DFT results

formula & case & theory & remark & initial-state Si 2p binding-energy shift caused by the defect (one atom 1.5 Å from the defect's centre) [eV] & initial-state O 1s binding-energy shift caused by the defect (one atom 2.2 Å from the defect's centre) [eV] & initial-state O 1s binding-energy shift caused by the defect (one atom 2.3 Å from the defect's centre) [eV] & initial-state Si 2p binding-energy shift caused by the defect (one atom 2.5 Å from the defect's centre) [eV] & initial-state O 1s binding-energy shift caused by the defect (one atom 2.6 Å from the defect's centre, the lower in value of 2 sorts there) [eV] & initial-state O 1s binding-energy shift caused by the defect (one atom 2.6 Å from the defect's centre, the higher in value of 2 sorts there) [eV] \\
\hline
SiO2/Si(111) & interstitial H (charge -1; 6.0 Å into the amorphous SiO2 from the interface; nearest its centre are H at 0.0 Å, Si at 1.5 Å and O at 2.2 Å) in a stack & PBEsol on HSE06 geometries & atoms' shifts narrowly missed their lab check; one small model of the interface & -1.61 & -2.21 & -1.98 & -1.09 & -1.27 & -0.73 \\